PET-MAD-S 1.6 (machine-learned potential) gives cubic Au<sub>3</sub>VSe<sub>4</sub> (space group P-43m) (biaxial ε<sub>∥</sub> = +1.5%, (110) plane) (remark: without LO-TO splitting) a maximum zone-center phonon frequency (no LO-TO splitting) of 282 cm⁻¹.